Within GGA-PBEsol, a Ti-for-Mo substitution (Ti_Mo) (next to 4 Mo, 2 Ta and 2 W) in Mo3W3Ta2 [Pmm2] (site fraction 1/12) is found to have a substitutional energy of -0.2 eV.
RhIr2 [P4/mmm] was studied in r²SCAN, where its atomic volume equals 14 Å3/atom.
silver aluminium diselenide [P-4m2] was studied in GGA-PBEsol, where its K0 equals 62 GPa.
Within HSE06, AlAgTeSe [I2_12_12_1] is found to have a calculated band gap of 2.1 eV.
Within SevenNet-0 (machine-learned potential), Pt4Ni2Fe [Immm] is found to have a transverse wave speed cT in a polycrystalline solid of 1.967 km s⁻¹ and a Debye temperature derived from elastic moduli of 275.2 K.
Within r²SCAN, Sn3TiS8 [R-3m] is found to have a unit cell dimension a of 7.374 angstrom and a lattice parameter c of 17.48 angstrom.
A neutral missing As atom (v_As) (next to 4 Al and 2 Ga) in Al6GaP3As4 [P-1] (simulation box of 28 atoms) was studied in PBEsol+D3(BJ), where its DOS within ~0.4 eV of EF equals 0.251 states/eV per atom.
The (11-20) face of RuNbZrC [P-6m2] (slab thickness = 6.2 Å) was studied in r²SCAN, where its average nearest-neighbour interatomic distance equals 2.242 angstrom, its film thickness measured between the outermost atomic centers equals 4.837 angstrom and its shortest interatomic contact equals 2.048 angstrom.